DFT results

amorphous indium gallium zinc oxide with an atomic ratio of In:Ga:Zn = 1:3:2, metal atom (of those within 4 Å) whose 1s level changes most at an O vacancy (charge +2); r2SCAN meta-GGA (remark: such values missed their lab check; a learned potential made the glass; some sites include a lasting rearrangement of the glass); average magnitude of C_Q(⁶⁷Zn) over 13 such Zn sites: 36.9 MHz; smallest absolute ⁶⁷Zn quadrupole coupling constant C_Q among 13 sites occupied by Zn: 8.3 MHz; ⁶⁷Zn C_Q magnitude (max of 13 Zn sites): 56.8 MHz; variability (1 SD) in the magnitude of the ⁶⁷Zn QCC (C_Q) across 13 Zn-occupied sites: 15.8 MHz; average absolute quadrupolar coupling constant C_Q of Zn-67, 4 sites bonded to 3 O: 51.3 MHz; average absolute quadrupolar coupling constant C_Q of Zn-67, 7 sites bonded to 4 O: 28.8 MHz
amorphous indium-zinc oxide (2:1 In:Zn), metal with a share of the trapped electrons at an O vacancy holding one H (charge -1; with two electrons trapped on metals); r2SCAN meta-GGA (remark: such values missed their lab check; a learned potential made the glass; most sites may ionize in a larger cell; some sites aren't minima in HSE06; some sites include a lasting rearrangement of the glass; most sites are probably less stable than at charge +1); average magnitude of C_Q(⁶⁷Zn) over 5 such Zn sites: 20.3 MHz; smallest absolute ⁶⁷Zn quadrupole coupling constant C_Q among 5 sites occupied by Zn: 10.8 MHz; ⁶⁷Zn C_Q magnitude (max of 5 Zn sites): 29.0 MHz; variability (1 SD) in the magnitude of the ⁶⁷Zn QCC (C_Q) across 5 Zn-occupied sites: 8.2 MHz
amorphous gallium-zinc oxide (1:2 Ga:Zn), metal atom (of those within 4 Å) whose 1s level changes most at interstitial H (charge +1); LAK on r2SCAN geometries (remark: such values missed their lab check; a learned potential made the glass; some sites include a lasting rearrangement of the glass); average magnitude of C_Q(⁶⁷Zn) over 17 such Zn sites: 25.4 MHz; smallest absolute ⁶⁷Zn quadrupole coupling constant C_Q among 17 sites occupied by Zn: 7.9 MHz; ⁶⁷Zn C_Q magnitude (max of 17 Zn sites): 50.7 MHz; variability (1 SD) in the magnitude of the ⁶⁷Zn QCC (C_Q) across 17 Zn-occupied sites: 10.0 MHz
amorphous indium-zinc oxide (1:5 In:Zn), metal with a share of the trapped electrons at an O vacancy (charge 0); LAK on r2SCAN geometries (remark: such values missed their lab check; a learned potential made the glass; some sites may ionize in a larger cell; some sites include a lasting rearrangement of the glass); average magnitude of C_Q(⁶⁷Zn) over 29 such Zn sites: 21.7 MHz; smallest absolute ⁶⁷Zn quadrupole coupling constant C_Q among 29 sites occupied by Zn: 9.7 MHz; ⁶⁷Zn C_Q magnitude (max of 29 Zn sites): 55.7 MHz; variability (1 SD) in the magnitude of the ⁶⁷Zn QCC (C_Q) across 29 Zn-occupied sites: 12.3 MHz; average absolute quadrupolar coupling constant C_Q of Zn-67, 4 sites bonded to 2 O: 42.9 MHz; average absolute quadrupolar coupling constant C_Q of Zn-67, 25 sites bonded to 3 O: 18.3 MHz